Computed values

When substitutional In on the Tl site in ZnTl2MgF6 [P4/mmm, No. 123] (12.5% In substitution) is calculated with HSE, the calculated widest gap near the Fermi level is 3.929 eV and the calculated gap between filled and empty levels is 3.929 eV. When substitutional Pt on the Pb site in tetragonal lead titanate (1/6 substitution) is calculated with DD-PBE0, the calculated widest gap near the Fermi level is 3.186 eV and the calculated gap between filled and empty levels is 3.186 eV. We ran DFT-LDA on HgLiCsTe2 [I-4m2, No. 119] and found that its calculated widest gap near the Fermi level is 0.606 eV and its calculated gap between filled and empty levels is 0.606 eV. When PbY15Ca8O32 [R-3m, No. 166] is calculated with B1WC, the calculated widest gap near the Fermi level is 2.647 eV, the calculated gap between filled and empty levels is 1.224 eV and the largest spin moment on one atom is 0.251 μB. We ran HSE on a neutral interstitial H atom in GaBP2 [P-4m2, No. 115] (supercell of 32 atoms) and found that its calculated widest gap near the Fermi level is 0.857 eV, its calculated gap between filled and empty levels is 0.857 eV, its net spin moment of the cell is 0.999 μB and its largest spin moment on one atom is 0.293 μB. When Al2Ga2PAs3 [Cm, No. 8] is calculated with r²SCAN, the calculated widest gap near the Fermi level is 1.689 eV and the calculated gap between filled and empty levels is 1.689 eV. When substitutional Hg on the Zn site (site 4 of 4) in Zn4Cd2SSe5 [Cm, No. 8] (1/12 substitution) is calculated with WC, the calculated widest gap near the Fermi level is 0.721 eV and the calculated gap between filled and empty levels is 0.721 eV. When Mn substituting for Cu in Cu2CdSnTe4 [I-42m] (25% Mn) is calculated with HSE (remark: doubtful: the moment doesn't fit the electron count, so bands are partly filled on this k-mesh), the calculated widest gap near the Fermi level is 0.444 eV, the calculated gap between filled and empty levels is 0.000 eV, the net spin moment of the cell is 4.75 μB and the largest spin moment on one atom is 4.439 μB. When RhRb3F6 [P-1, No. 2] is calculated with r²SCAN, the calculated widest gap near the Fermi level is 2.810 eV and the calculated gap between filled and empty levels is 2.810 eV. When Al3In3P2As4 [P3m1, No. 156] is calculated with GGA-PBEsol, the calculated widest gap near the Fermi level is 0.530 eV and the calculated gap between filled and empty levels is 0.530 eV. When Bi substituting for As in CsH6AsC2Se2 [C2/c] (1 in 4) is calculated with HSEsol, the calculated widest gap near the Fermi level is 2.700 eV and the calculated gap between filled and empty levels is 2.700 eV. We ran HSE on Mo2WSn2S10 [P1, No. 1] and found that its calculated widest gap near the Fermi level is 0.753 eV and its calculated gap between filled and empty levels is 0.753 eV.